Computed values

Compound, Symmetry, Case, Method, Result
NbRhPt₃, -, "(001)-oriented slab, ~8 Å thick ({110} of the parent tetragonal lattice), outermost Nb replaced by Ti", r2SCAN, density of states within about 0.2 eV of the Fermi energy 0.779 states/eV per atom
tetragonal cobalt distannide, I4/mcm, "titanium-for-tin substitution, site fraction 1/16", r²SCAN+SOC, density of states within about 0.4 eV of the Fermi energy 0.524 states/eV per atom
orthorhombic Pt₃Ag₇(1 1 0) surface, Pmm2, thickness t = 6.9 Å, PBEsol, density of states within about 0.2 eV of the Fermi energy 0.634 states/eV per atom
tetragonal Hf₂TaGe₂, P4/mbm, -, PBEsol, density of states within about 0.2 eV of the Fermi energy 0.392 states/eV per atom; polycrystalline shear modulus in the Voigt-Reuss-Hill approximation 103.5 GPa; Hill-averaged Young's modulus 257.7 GPa; elastic stiffness constant C11 313.6 GPa; elastic stiffness constant C12 104.2 GPa; elastic stiffness constant C13 112.6 GPa
monoclinic Tl₂Cu₂HfSe₄, C2/m, -, HISS+SOC, computed E_gap 1.15 eV
orthorhombic HfTaCr, Imma, -, r2SCAN, average volume per atom 17.1 Å3/atom
orthorhombic In₃Ga₂Al₃N₈, Cmm2, "neutral interstitial hydrogen, 32-atom supercell, elemental reference states", MACE-MPA-0 (machine-learned potential), E_f 0.73 eV
rhombohedral LuBiO₃(112̄0) surface, R3c, thickness t = 11.8 Å, HISS, computed minimum direct energy gap 4.327 eV